We ran RPBE on Al3Sc [Pm-3m] (L12 phase, uniaxially compressed along [111] with the remaining stresses relaxed to zero) (remark: not checked against measurements; in r2SCAN an instability sets in before the peak) and found that its ideal compressive strength (first peak of the true stress) is 37.6 GPa and its engineering compressive strain at the peak stress is 19 %.
When InAs [F-43m] ([100] compression with full transverse and shear relaxation) is calculated with DFT-PBEsol (remark: not checked against measurements), the ideal compressive strength (first peak of the true stress) is 4.63 GPa and the engineering compressive strain at the peak stress is 20 %.